First-principles data

RPBE on rescaled r2SCAN geometries run on titanium aluminide (P4/mmm), oxygen trapped by the titanium vacancy, O next to 2 Al and 3 Ti, including the vacancy's formation, O taken from H2O with release of H2, removed Ti referred to the pure element (remark: not checked against measurements; run without spin, though r2SCAN would give the crystal moments) finished: solution energy (without zero-point energy) = 0.69 eV, solution energy (with zero-point energy from r2SCAN) = 0.47 eV
r2SCAN on r2SCAN+rVV10 geometries run on Si28B6P4O75 model of BPSG with three B and two P for every 14 Si, one HF molecule, at one cell's lowest site, centred 2.12 Å from the nearest atom of the undisturbed glass, closest contact H to O 1.47 Å (remark: not checked against measurements; the glass is a bond-switching model; for the intact gas, which may also react with the glass) finished: solution energy (from the free gas, negative if bound) = -0.39 eV
PBEsol on rescaled r2SCAN geometries run on trinickel silicide (Pm-3m), boron trapped by the silicon vacancy, B next to 12 Ni, including the vacancy's formation, B taken from B2H6 with release of H2, removed Si referred to the pure element (remark: not checked against measurements) finished: solution energy (without zero-point energy) = 2.64 eV, solution energy (with zero-point energy from r2SCAN) = 2.24 eV
r²SCAN run on ZrN (Fm-3m), F trapped at a vacancy of N, F next to 6 Zr, including the vacancy's formation, F taken from F2 gas, removed N referred to the pure element (remark: not checked against measurements) finished: solution energy (without zero-point energy) = 0.28 eV, solution energy (with zero-point energy) = 0.29 eV